Simulation summary

Compound, Symmetry, Functional, Net moment [μB per atom]
Pd3Ge, Pnma, r2SCAN, 0.00